Calculated properties

AM05 run on wurtzite SiGe (space group P63mc), (10-10) surface, 10.1 Å film, hydrogen-capped finished: CBM depth below vacuum = 3.37 eV